When CuNi₂Ge₂ (space group #51) is calculated with PBE, the energy of formation is -0.21 eV/atom. When Cd₃SSe₂ (space group #44) is calculated with PBEsol, the energy of formation is -0.58 eV/atom. When CsSnClIBr (space group Pmmm) (1 + 1 superlattice) is calculated with AM05, the energy of formation is -1.35 eV/atom. We ran PBE on SrPdPt (space group Imma) (1 + 1 superlattice) and found that its energy of formation is -0.75 eV/atom.